| Crystal | Space group | System | Theory | Surface energy σ [J/m²] |
|---|---|---|---|---|
| Ni2B | I4/mcm | (321) surface, no spin | GGA-PBEsol | 2.7 |
| Sm$_{2}$Ta$_{3}$O$_{8}$S$_{2}$ | No. 55 | (021) face | r²SCAN | 1.1 |
| Ta$_{7}$Nb$_{8}$C$_{16}$Bi | No. 2 | (312) face | r²SCAN | 1.3 |
| Bi$_{3}$SbS$_{6}$ | No. 11 | (10$\bar{2}$) face | r2SCAN+D4 | 0.3 |